DFT results

[DFT-LDA] Rh4SbAs in R-3m: calculated E_g = 0.00 eV
[GGA-PBEsol] HgTe2I in #51: calculated E_g = 0.00 eV